DFT results

* Rh growth on Rh(211) by thermal ALD, half-cycle A: Rh(acac)(CO)₂, half-cycle B: SiH₄, doses: 10 Pa for 2 s then 100 Pa for 10 s, with 5 s purges, acac: acetylacetonate: a mean-field microkinetic model on rev-vdW-DF2 (worse than guessing on published processes) (remark: this model missed its lab check; every site acts as a step edge in the model; the precursor already loosens a ligand as it lands; the model has no sink for the precursor's carbon, so any that stays limits growth; saturation is unsure, as dense layers rebuild the surface; no growth of Rh, with solid Si favoured; that may be false, as this functional puts deposition too far uphill) net growth per cycle of rhodium at a deposition temperature of 100 °C 0.00 atoms/nm², net growth per cycle of rhodium at a deposition temperature of 200 °C 0.00 atoms/nm², net growth per cycle of rhodium at a deposition temperature of 300 °C 0.00 atoms/nm², net growth per cycle of rhodium at a deposition temperature of 400 °C 0.00 atoms/nm²
* thermal ALD of RhSi on Si-terminated MnP-type RhSi(011) (axes b < a < c) from RhH(PF3)4, then SiH3Cl, doses: 10 Pa for 2 s then 100 Pa for 10 s, with 5 s purges: a mean-field microkinetic model on rev-vdW-DF2 (worse than guessing on published processes) (remark: this model missed its lab check; growth from the precursor alone may be false; no growth of RhSi, with solid SiP favoured; that may be false, as this functional puts deposition too far uphill) net growth per cycle of rhodium at a deposition temperature of 100 °C 0.00 atoms/nm², net growth per cycle of silicon at a deposition temperature of 100 °C 0.00 atoms/nm²